{"compound": "hydroxylated (-111) face of monoclinic-phase HfO2 bearing 2.3 terminal and 2.3 bridging OH groups per square nanometer", "system": "surface Hf atom (bonded to 6 O, and to S of the adsorbate; 1.8 Å below the adsorbate-free surface's top heavy atom) beside intact adsorbed HexSH, 0.76 nm⁻² coverage", "method": "PBEsol ΔSCF on r²SCAN+rVV10 geometries", "remark": "its lab check passed, but had no case like this; less sure for a transition metal in a compound", "XPS chemical shift of Hf 4f7/2 from the substrate component [eV]": 0.06}